First-principles data

With transition-state theory on RPBE, we obtain for a lone Cu adatom on a double pseudomorphic Ru layer supported on Cu(111) (remark: not checked against measurements; the adatom is partly embedded, or the surface buckles under it; probably depends on the cell's size; the added element's arrangement is assumed; the prefactor is assumed, and may be tenfold off) a single-path hopping rate in the most favorable direction at 25 °C of 0.019 s⁻¹, a single-path hopping rate in the most favorable direction at 100 °C of 19 s⁻¹, a single-path hopping rate in the most favorable direction at 250 °C of 58000 s⁻¹ and a single-path hopping rate in the most favorable direction at 400 °C of 5.2e+06 s⁻¹.